Computed values

Task: estimate the r2SCAN+D3(BJ)-ATM+SOC result for T′-phase La₂CuO₄.
Answer: N(E) within ~0.4 eV of EF 0.145 states/eV per atom

Task: estimate the PET-OMat-S (machine-learned potential) result for MoNi2 in P6/mmm.
Answer: lowest zone-centre optic mode frequency (negative when imaginary) 70.00 cm-1

Q: What does HISS+SOC give for B6 Y1 in Pm3̄m, no. 221?
A: The N(E) within ~0.4 eV of EF is 0.108 states/eV per atom.

Task: estimate the r²SCAN result for Pb substituting for Ta (next to 4 N and 2 O) in TaNO in C2/m (1 in 16).
Answer: energy of substitution 8.65 eV